Computed values

DFT-PBEsol predicts that PbGeSi2O8 (space group C2) has a cell volume per atom of 15.2 Å³/atom.
Experiment gives MgSiO3 (enstatite, Pbca) a band gap of 8.8 eV (300 K, normal-incidence specular reflectance). PBE0@PBE predicts that HT-clinoenstatite magnesium metasilicate has a calculated direct band gap of 7.280 eV.
DFT-r2SCAN predicts that PrY (space group R-3m) (remark: not the ground state) has a calculated bandgap of 0.00 eV.
DFT-PBE gives Hf3SnO8 (space group Pmm2) an electron band mass of 0.45 m0.
PW91 gives Ga2AlAs3 (space group P3m1) (+2.4% biaxial strain in the (0001) plane, other dimensions held) a hole effective mass (harmonic mean over directions) of 0.161 m0.
DFT-PBEsol predicts that ZnNiTe2 (space group P-3m1) has a cell volume per atom of 20.1 Å³/atom.
PW91 gives yttrium orthoaluminate (YAlO3) (space group Pm-3m) (on the lattice of LaAlO3) a calculated bandgap of 2.76 eV.
DFT-PBEsol gives Sc3In2N5 (space group R-3m) a heat of formation of -1.16 eV atom⁻¹.
DFT (LDA) gives RuPt2Te6 (space group C2/m) (remark: doubtful: it includes the strain energy of another functional's geometry) a heat of formation of -0.31 eV atom⁻¹.
DFT-PBEsol gives HfSnSe4 (space group P-4m2) (at 2 GPa) a calculated bandgap of 0.00 eV.
AM05 predicts that a sheet of Bi2SeTe2 (remark: doubtful) has a CBM depth below vacuum of 4.91 eV.
DFT-PBE gives a sheet of GdYBr6 a cell length a of 7.306 Å, a mean nearest-neighbour distance of 2.819 Å, a thickness excluding van der Waals radii of 3.244 Å, a shortest center-to-vertex distance in the Br coordination polyhedron of 2.815 Å and a longest Br bond length in the first coordination shell of 2.847 Å.
DFT-PBEsol gives LaFe3O6 (space group P3m1) (remark: not the ground state) a heat of formation of -1.39 eV atom⁻¹.
DFT-PBEsol gives InAlN2 (space group R3m) (remark: doubtful: it includes the strain energy of another functional's geometry) a heat of formation of -0.65 eV atom⁻¹.
Experiment gives SrHfO3 (Pm-3m) a band gap of 6.1 eV (cubic perovskite). DFT-r2SCAN gives cubic strontium hafnate (space group Pm-3m) a calculated bandgap of 4.34 eV.
r2SCAN+rVV10 predicts that 2H-tungsten ditelluride has a frequency of the lowest Γ-point optical mode (negative values denote imaginary frequencies) of 21.41 cm-1.
DFT-PBEsol gives ScGaO3 (space group C2/m) (+3.38% shear strain between [001] and [010]) (remark: doubtful) a hole effective mass (harmonic mean over directions) of 1.348 m0.
LAK gives NbCrN (space group P4/nmm) (-1.2% biaxial strain in the (001) plane) an electronic density of states near the Fermi level (within about 0.2 eV) of 0.350 states/eV per atom.
DFT-PBE predicts that a sheet of GeBiInTe4 (-1.2% uniaxial strain along a shortest lattice vector) (remark: doubtful: the cells may differ in a second way, such as a distortion that only some of them made, so their differences needn't come from the stated change) has a CBM depth below vacuum of 5.08 eV.
GLLB-SC gives a sheet of ZrSSe a hole effective mass (harmonic mean over directions) of 0.268 m0.
DFT-PBEsol gives KBiF4 (space group R-3m) (remark: doubtful) a hole effective mass (harmonic mean over directions) of 4.566 m0.
DFT-PBEsol gives La3In (space group P63/mmc) an electronic density of states near the Fermi level (within about 0.2 eV) of 1.314 states/eV per atom.
DFT-PBE gives α-quartz SiO2 (space group P3221) (+3% uniaxial strain along [1-100]) a strain energy of 2.838 meV atom⁻¹ and a tension-positive uniaxial stress of 2.361 GPa.
DFT-PBE gives FeCo2 (space group P-3m1) a cell volume per atom of 11.2 Å³/atom.